Calculated properties

| Formula | Case | Functional | Remark | Dopant or impurity segregation energy, bulk Ru substitutional site as zero (negative if trapped) [eV] |
|---|---|---|---|---|
| hcp Ru (10-12)[1-210] symmetric tilt grain boundary containing Sn | on the most open Ru site of the GB, 1 solute/0.69 nm² | r²SCAN | this method missed its lab check | -0.50 |